Calculated properties

With r2SCAN, we obtain for arsenopyrite-type RuSbTe a minimum ruthenium–tellurium bond distance d_min of 2.60 Å and a minimum ruthenium–antimony bond distance d_min of 2.68 Å.